First-principles data

r2SCAN+rVV10 gives the etch step (*Ge)2(*GeH)GeH + HCl(g) → (*Ge)2GeHCl + *GeH2 (HCl breaking the Ge-Ge dimer bond) on germanium (100) surface in the 2×1 reconstruction with one hydrogen atom at each end of every dimer (simulation box with 1.28 nm² in-plane area) a d(Ge–Cl) of the new bond in the product of 2.19 Å and a d(Ge–H) of the new bond in the product of 1.53 Å.